First-principles data

Compound & Symmetry & Method & Result \\
\hline
Al4 Cu2 Ir1 & Cmmm, orthorhombic & r2SCAN meta-GGA & average Bader charge of Ir -4.20 e; average Bader charge of Cu -1.56 e; average Bader charge of Al 1.83 e \\
As1 Sn3 Ti5 & P6$_{3}$/mcm, hexagonal & r2SCAN meta-GGA & average Bader charge of Ti 1.12 e; average Bader charge of Sn -1.43 e; average Bader charge of As -1.31 e \\
C5 Ir3 Sr4 & C2/m, monoclinic & r2SCAN meta-GGA & average Bader charge of Sr 1.45 e; average Bader charge of Ir -0.45 e; average Bader charge of C -0.89 e \\
Dy2Pt7In16 & Cmmm & r2SCAN meta-GGA & average Bader charge of Dy 1.59 e; average Bader charge of Pt -1.43 e; average Bader charge of In 0.43 e \\
cerium zirconate & Fd-3m, cubic & r2SCAN+U & average Bader charge of Ce 2.16 e; average Bader charge of Zr 2.68 e; average Bader charge of O -1.38 e \\
Ga6 N1 Zr10 & P-31m, trigonal & r2SCAN meta-GGA & average Bader charge of Zr 1.21 e; average Bader charge of Ga -1.70 e; average Bader charge of N -1.93 e \\
ordered Rb$_{0.5}$Li$_{0.5}$Br & Cmcm, orthorhombic & r2SCAN+rVV10 & average Bader charge of Rb 0.85 e; average Bader charge of Li 0.90 e; average Bader charge of Br -0.87 e \\
CsScIn2I6 & R3 & r2SCAN+rVV10 & average Bader charge of Cs 0.84 e; average Bader charge of Sc 1.80 e; average Bader charge of In 0.64 e; average Bader charge of I -0.65 e \\
Cl2 F2 Mn1 Tl2 & I4/mmm, tetragonal & r2SCAN+U+rVV10 & average Bader charge of Tl 0.78 e; average Bader charge of Mn 1.58 e; average Bader charge of Cl -0.73 e; average Bader charge of F -0.85 e \\
Fe4 Ru1 V5 & P4/mmm, tetragonal & r2SCAN meta-GGA & average Bader charge of V 0.86 e; average Bader charge of Fe -0.77 e; average Bader charge of Ru -1.20 e \\
Hg1 I6 In2 U1 & P1, triclinic & r2SCAN+U & average Bader charge of Hg -0.04 e; average Bader charge of In 0.67 e; average Bader charge of U 2.02 e; average Bader charge of I -0.55 e \\
B6 Co2 La5 & R-3m, rhombohedral & r2SCAN meta-GGA & average Bader charge of La 0.76 e; average Bader charge of Co -0.50 e; average Bader charge of B -0.47 e \\